Computed values

Al4As2Se3 (space group I41/amd) / r²SCAN+rVV10 / total magnetic moment per atom: 0.00 μB/atom
Y2FeNi (space group I41md) / r2SCAN / total magnetic moment per atom: 0.00 μB/atom
La3Cu3MnO7 (space group R3m) / r²SCAN+U / total magnetic moment per atom: 0.00 μB/atom
ZnAu6Mn (space group I4mm, no. 107) / r2SCAN / total magnetic moment per atom: 0.00 μB/atom
Co3MnN4 (space group P-43m) / r2SCAN (remark: the magnetic order is undecided) / total magnetic moment per atom: 0.23 μB/atom
Cu4O5 (space group C2/c, no. 15) / r²SCAN+U / total magnetic moment per atom: 0.00 μB/atom
RuSr2H6 (space group Fm-3m, no. 225) / r²SCANh / total magnetic moment per atom: 0.00 μB/atom
Co4Ga3 (space group I4/mmm) / r2SCAN (remark: the magnetic order is undecided) / total magnetic moment per atom: 0.00 μB/atom
InTbSb2 (space group P63/mmc, no. 194) / r²SCAN+rVV10 (remark: 4f moments left out) / total magnetic moment per atom: 0.00 μB/atom
In4Fe3MnO12 (space group Pmmn, no. 59) / r²SCAN+U / total magnetic moment per atom: 0.00 μB/atom
SnGeO3 (space group R-3, no. 148) / r²SCAN+rVV10 / total magnetic moment per atom: 0.00 μB/atom
TiMn3RuP4 (space group C2/m) / r²SCAN+rVV10 / total magnetic moment per atom: 0.39 μB/atom
TmWO7P (space group P-1, no. 2) / r²SCAN+rVV10 (remark: 4f moments left out) / total magnetic moment per atom: 0.00 μB/atom
Al4Mo3VTi8 (space group Pmm2, no. 25) / r2SCAN / total magnetic moment per atom: 0.00 μB/atom
Ca3ScAlSb4 (space group Pnnm) / r2SCAN / total magnetic moment per atom: 0.00 μB/atom
MgAl2S4 (space group Pc) / r²SCANh / total magnetic moment per atom: 0.00 μB/atom
In2WO3 (space group P1) / r2SCAN / total magnetic moment per atom: 0.00 μB/atom
Au2HfS3 (space group Pm) / r²SCAN+rVV10 / total magnetic moment per atom: 0.00 μB/atom
SrRuO5 (space group P21/m, no. 11) / r2SCAN / total magnetic moment per atom: 0.00 μB/atom
CoFe3As4 (space group Pm, no. 6) / r2SCAN (remark: the magnetic order is undecided) / total magnetic moment per atom: 0.00 μB/atom
ZnY2SrO5 (space group Imm2, no. 44) / r2SCAN / total magnetic moment per atom: 0.00 μB/atom
MgNiFeSnSe4 (space group Pmmm) / r²SCAN+rVV10 / total magnetic moment per atom: 0.07 μB/atom
Fe4La2Ge3Si (space group Amm2, no. 38) / r2SCAN / total magnetic moment per atom: 1.08 μB/atom
CrO3 (space group Ama2, no. 40) / r2SCAN / total magnetic moment per atom: 0.00 μB/atom
O2Al2F8 (space group P21, no. 4) / r²SCAN+rVV10 / total magnetic moment per atom: 0.00 μB/atom
MoZn2YO6 (space group P21/c, no. 14) / r2SCAN / total magnetic moment per atom: 0.00 μB/atom
Mn(O2)(SO4)·7H2O (space group P-1, no. 2) / r²SCAN+U+rVV10 / total magnetic moment per atom: 0.00 μB/atom
TiCuS2 (space group C2/m, no. 12) / r²SCAN+rVV10 / total magnetic moment per atom: 0.00 μB/atom
Au5Ge2As3 (space group Cm, no. 8) / r²SCAN+rVV10 / total magnetic moment per atom: 0.00 μB/atom
CdScCeH7 (space group Cm, no. 8) / r²SCAN+rVV10 (remark: the magnetic order is undecided) / total magnetic moment per atom: 0.00 μB/atom
SrMoSiO6 (space group Pc) / r2SCAN / total magnetic moment per atom: 0.00 μB/atom
Bi3AlInCu3 (space group P-1, no. 2) / r²SCAN+rVV10 / total magnetic moment per atom: 0.00 μB/atom